## SiSSe, sheet, on the lattice of GeSSe
PBE results
mean nearest-neighbour distance: 2.436 angstrom
vertical distance between the top and bottom atoms: 2.698 angstrom
avg. NN distance at the Si site (6 neighbors): 2.450 angstrom

## Si2N2O (disilicon dinitride oxide) (Cmc2_1, orthorhombic), +3% uniaxial strain along [010], other dimensions held
PBE results
mean nearest-neighbour distance: 1.682 angstrom
shortest Si–neighbor distance in the first coordination shell: 1.643 angstrom
longest Si–neighbour distance in the first coordination sphere: 1.760 angstrom

## Cr2GeI2Pb, 2D form, +1% biaxial strain in its plane
PBE results
mean nearest-neighbour distance: 2.798 angstrom
vertical distance between the top and bottom atoms: 7.798 angstrom
shortest I–neighbor distance in the first coordination shell: 2.820 angstrom
longest I–neighbour distance in the first coordination sphere: 2.878 angstrom

## CuGaO8W2 (P2, monoclinic), +1.5% biaxial strain in the (100) plane, other dimensions held
PBEsol results
mean nearest-neighbour distance: 1.900 angstrom
shortest Cu–neighbor distance in the first coordination shell: 2.079 angstrom
longest Cu–neighbour distance in the first coordination sphere: 2.222 angstrom

## O5TiW (Pmn2_1, orthorhombic), +2.25% shear strain between [010] and [001]
r2SCAN results
mean nearest-neighbour distance: 1.810 angstrom
shortest W–neighbor distance in the first coordination shell: 1.763 angstrom
longest W–neighbour distance in the first coordination sphere: 2.111 angstrom

## alpha-Ga2O3 (R-3c), +2.4% uniaxial strain along [11-20], other dimensions held
PBEsol results
mean nearest-neighbour distance: 1.941 angstrom
shortest O–neighbor distance in the first coordination shell: 1.938 angstrom
longest O–neighbour distance in the first coordination sphere: 2.114 angstrom

## Mo2S4SeTeW, 2D form, +3% biaxial strain in its plane
PBEsol results
mean nearest-neighbour distance: 2.454 angstrom
vertical distance between the top and bottom atoms: 3.622 angstrom
shortest Mo–neighbor distance in the first coordination shell: 2.397 angstrom
longest Mo–neighbour distance in the first coordination sphere: 2.725 angstrom

## MoO6W (P4mm, tetragonal), +2.25% biaxial strain in the (001) plane, other dimensions held
r2SCAN results
mean nearest-neighbour distance: 1.832 angstrom
shortest O–neighbor distance in the first coordination shell: 1.709 angstrom
longest O–neighbour distance in the first coordination sphere: 1.934 angstrom

## AgIn2Sn2 (I4mm), -2.25% biaxial strain in the (001) plane, other dimensions held
PBEsol results
mean nearest-neighbour distance: 3.053 angstrom
shortest Sn–neighbor distance in the first coordination shell: 2.998 angstrom
longest Sn–neighbour distance in the first coordination sphere: 3.353 angstrom

## Rb2PdAgF6 (Fm-3m), on the lattice of K2PdAgF6
PBEsol results
mean nearest-neighbour distance: 2.266 angstrom
avg. NN distance at the Rb site (12 neighbors): 3.033 angstrom

## corundum-type indium sesquioxide, +4.5% shear strain between [1-100] and [0001]
r2SCAN results
mean nearest-neighbour distance: 2.119 angstrom
shortest In–neighbor distance in the first coordination shell: 2.113 angstrom
longest In–neighbour distance in the first coordination sphere: 2.302 angstrom

## Ge4S7Se (R3m, rhombohedral), on the lattice of Sn4S7Se
PBE results
mean nearest-neighbour distance: 2.514 angstrom
avg. NN distance at the Ge site (6 neighbors): 2.546 angstrom

## C3Hf2V (C2/m, monoclinic), +2% uniaxial strain along [010], other dimensions held
PBE results
mean nearest-neighbour distance: 2.196 angstrom
shortest V–neighbor distance in the first coordination shell: 2.116 angstrom
longest V–neighbour distance in the first coordination sphere: 2.234 angstrom

## Ga2O4Sn (Ama2, orthorhombic), +2.25% shear strain between [001] and [100]
PBEsol results
mean nearest-neighbour distance: 1.884 angstrom
shortest Sn–neighbor distance in the first coordination shell: 2.129 angstrom
longest Sn–neighbour distance in the first coordination sphere: 2.255 angstrom

## PbSiO3 (Pm-3m), on the lattice of PbGeO3
LDA results
mean nearest-neighbour distance: 2.062 angstrom
avg. NN distance at the Si site (6 neighbors): 1.904 angstrom

## Co2NiPtSi4 (Pm, monoclinic), +2% biaxial strain in the (010) plane, other dimensions held
PBEsol results
mean nearest-neighbour distance: 2.311 angstrom
shortest Si–neighbor distance in the first coordination shell: 2.254 angstrom
longest Si–neighbour distance in the first coordination sphere: 2.735 angstrom

## Al4CoNi3 (P4/mmm, tetragonal), +1.5% biaxial strain in the (001) plane, other dimensions held
PBEsol results
mean nearest-neighbour distance: 2.493 angstrom
shortest Co–neighbor distance in the first coordination shell: 2.490 angstrom
longest Co–neighbour distance in the first coordination sphere: 2.490 angstrom

## FeSe (ferrous selenide) (P6_3/mmc, hexagonal), on the lattice of FeS
PBE results
mean nearest-neighbour distance: 2.308 angstrom
avg. NN distance at the Se site (6 neighbors): 2.308 angstrom

## CuCl (P63mc), on the lattice of CuBr
PBE results
mean nearest-neighbour distance: 2.479 angstrom
avg. NN distance at the Cl site (4 neighbors): 2.480 angstrom

## cubic perovskite barium titanium oxide, -4.5% biaxial strain in the (001) plane, other dimensions held
PBEsol results
mean nearest-neighbour distance: 2.075 angstrom
shortest Ba–neighbor distance in the first coordination shell: 2.687 angstrom
longest Ba–neighbour distance in the first coordination sphere: 2.751 angstrom

## BAl3As4 (Amm2), +3% biaxial strain in the (100) plane, other dimensions held
PBEsol results
mean nearest-neighbour distance: 2.321 angstrom
shortest B–neighbor distance in the first coordination shell: 2.201 angstrom
longest B–neighbour distance in the first coordination sphere: 2.293 angstrom

## GeI2LaLu, 2D form, -1.2% biaxial strain in its plane
PBEsol results
mean nearest-neighbour distance: 2.996 angstrom
vertical distance between the top and bottom atoms: 7.230 angstrom
shortest Ge–neighbor distance in the first coordination shell: 2.839 angstrom
longest Ge–neighbour distance in the first coordination sphere: 2.973 angstrom

## MoSeTe3V (P-3m1, trigonal), on the lattice of WMoSeTe3
rev-vdW-DF2 results
mean nearest-neighbour distance: 2.653 angstrom
avg. NN distance at the V site (6 neighbors): 2.684 angstrom

## TiSi (titanium monosilicide) (Cmmm, orthorhombic), +2.25% biaxial strain in the (001) plane, other dimensions held
PBEsol results
mean nearest-neighbour distance: 2.651 angstrom
shortest Ti–neighbor distance in the first coordination shell: 2.651 angstrom
longest Ti–neighbour distance in the first coordination sphere: 2.826 angstrom

## Hf2TaS2Se4, sheet, +0.75% biaxial strain in its plane
PBEsol results
mean nearest-neighbour distance: 2.562 angstrom
vertical distance between the top and bottom atoms: 3.237 angstrom
shortest Ta–neighbor distance in the first coordination shell: 2.464 angstrom
longest Ta–neighbour distance in the first coordination sphere: 2.610 angstrom

## CrMnSi2 (Pmn2_1, orthorhombic), on the lattice of TiMnSi2
PBEsol results
mean nearest-neighbour distance: 2.422 angstrom
avg. NN distance at the Cr site (15 neighbors): 2.838 angstrom

## HfO8Zr3 (Pm, monoclinic), +2.4% biaxial strain in the (001) plane, other dimensions held
PBEsol results
mean nearest-neighbour distance: 2.085 angstrom
shortest Zr–neighbor distance in the first coordination shell: 2.053 angstrom
longest Zr–neighbour distance in the first coordination sphere: 2.281 angstrom

## AsBrHg2 (P3m1, trigonal), on the lattice of Cd2AsBr
PBEsol results
mean nearest-neighbour distance: 2.633 angstrom
average distance from the Hg site to the atoms in its nearest-neighbour shell: 2.707 angstrom

## HfSiTa (Amm2, orthorhombic), +3% uniaxial strain along [010], other dimensions held
PBE results
mean nearest-neighbour distance: 2.804 angstrom
shortest Ta–neighbor distance in the first coordination shell: 2.724 angstrom
longest Ta–neighbour distance in the first coordination sphere: 2.998 angstrom

## S2SeSn2Te (P3m1, trigonal), -1.5% uniaxial strain along [0001], other dimensions held
PBE+D3(BJ) results
mean nearest-neighbour distance: 2.696 angstrom
shortest Sn–neighbor distance in the first coordination shell: 2.616 angstrom
longest Sn–neighbour distance in the first coordination sphere: 2.931 angstrom

## NaLaTi2O6 (P4/mmm), on the lattice of NaLaHf2O6
PBEsol results
mean nearest-neighbour distance: 2.198 angstrom
avg. NN distance at the Ti site (6 neighbors): 2.050 angstrom

## GaS2Se2V (P2/m, monoclinic), +3.6% shear strain between [010] and [100]
PBE+D3(BJ) results
mean nearest-neighbour distance: 2.416 angstrom
shortest V–neighbor distance in the first coordination shell: 2.342 angstrom
longest V–neighbour distance in the first coordination sphere: 2.485 angstrom